Simulation summary

monoclinic Bi3Sb2 (space group Cm, monoclinic) by r²SCAN+rVV10 → mean Bader basin volume V_Bader of Bi 33.1 Å3, mean Bader basin volume V_Bader of Sb 34.5 Å3